Calculated properties

Task: estimate the r2SCAN with HSE06 band edges result for Ru substituting for Al (Ru_Al) in luzonite-type Ga0.75Al0.25As (ordered alloy, at the chemical-potential limit that minimizes the defect formation energy, μ_Ru = -0.6 eV and μ_Al = -0.88 eV referenced to the elements) (remark: the defect may not keep this charge in a larger cell; not checked against measurements).
Answer: defect formation energy ΔH_D,q (q = -3, E_F = E_V) 7.49 eV

Q: What does r2SCAN+rVV10 on rev-vdW-DF2 geometries give for an ordered monolayer of the alkyne C6H10 (R-C≡CH → RCC* + ½ H2, R = butyl) on pristine RuAl(110) (remark: this kind of calculation missed its lab check; r2SCAN+rVV10's magnetism here may be an artefact)?
A: The packing density with the lowest energy per molecule among 3.19, 3.99 and 5.32 is 3.99 molecules/nm².

Task: estimate the transition-state theory on RPBE with r2SCAN+rVV10's prefactor result for a lone Au adatom on 1.5% biaxially compressed Mo(110) (remark: not checked against measurements).
Answer: single-path hopping rate in the most favorable direction at 25 °C 8e+08 s⁻¹, single-path hopping rate in the most favorable direction at 100 °C 3e+09 s⁻¹ and single-path hopping rate in the most favorable direction at 250 °C 1.3e+10 s⁻¹

Task: estimate the rev-vdW-DF2 result for the dissociation of adsorbed CH2OH into adsorbed CH2 and OH on the Al-terminated Ni2Al3(10-11) surface (remark: this method missed its lab check).
Answer: energy barrier for the surface reaction from the adsorbed initial state 0.60 eV

Task: estimate the G0W0@ωB97X-D3(BJ)//ωB97X-D3(BJ) result for gaseous WCl5(NCO) (name: pentachloro(isocyanato)tungsten) (remark: not checked against measurements).
Answer: vertical ionization energy from occupied level 1 (counted from the HOMO, degenerate levels as one) 11.1 eV, vertical ionization energy from occupied level 2 (counted from the HOMO, degenerate levels as one) 11.1 eV, vertical ionization energy from occupied level 3 (counted from the HOMO, degenerate levels as one) 11.7 eV, vertical ionization energy from occupied level 4 (counted from the HOMO, degenerate levels as one) 11.9 eV, vertical ionization energy from occupied level 5 (counted from the HOMO, degenerate levels as one) 12.0 eV and vertical ionization energy from occupied level 6 (counted from the HOMO, degenerate levels as one) 13.4 eV

Task: estimate the DD-r2SCAN result for the Zr-vacancy pair (Zr_La–V_O) in hexagonal La2O3 (most stable geometry for each charge state) (remark: not checked against measurements).
Answer: minimum eigenvalue of the elastic dipole tensor P(q = +3), electron chemical potential at the VBM (positive for a defect that expands the host) -9.1 eV, intermediate principal value of the elastic dipole tensor (positive = expansive) for charge state +3, Fermi level at the VBM -8.8 eV and highest elastic dipole principal value for the defect with charge +3, Fermi level at the top of the valence band (expansion positive) 1.1 eV

Q: What does DFT-r2SCAN give for interstitial Si in 3C-SiC (F-43m) (net spin 1 μB at charge +3 and 2 μB at charge +2) (remark: the spin is unsure; depends on the cell's size; such values missed their lab check)?
A: The FWHM at 0 K of the luminescence from electron capture by a centre of charge +3 is 0.25 eV and the photoluminescence linewidth at 0 K for recombination of a valence-band hole with the defect in charge state +2 is 0.27 eV.

Q: What does DFT-r2SCAN give for Ge at the coincidence interface of Rh(111) with N-terminated TiN(111) (one solute atom per 1.00 nm², matched at 16:13 surface cells, rotated by 13.9°, TiN strained by -0.4% and -0.4%) (remark: this method missed its lab check; an idealized interface, with no sites tried inside the TiN; the host has moments that may be an artifact)?
A: The Rice-Wang change in cleavage work per impurity atom (negative when embrittling), impurity left on the TiN side of the cleaved interface is -0.36 eV and the W_sep(segregated) − W_sep(clean) per unit area, solute on the TiN fracture surface is -0.06 J/m2.